Computed values

F-Si(100)(2×1) with one Si-F bond on each dimer atom, one impact of a neutral 25 eV Ne atom, incident along the normal, aimed at a point 0.1 Å from the highest Si atom, on a line that passes 0.59 Å from F 1.5 Å above the top and 0.10 Å from Si at the top, slab at 0 K, depths below the host's highest atom, negative above it by r2SCAN molecular dynamics (remark: one trajectory, not a mean) => substrate kinetic energy E_k at 0.8 fs 0.00 eV, substrate kinetic energy E_k at 5.1 fs 0.00 eV, substrate kinetic energy E_k at 9.3 fs 0.14 eV, substrate kinetic energy E_k at 13.4 fs 5.32 eV, substrate kinetic energy E_k at 15.9 fs 12.03 eV, substrate kinetic energy E_k at 23.6 fs 16.65 eV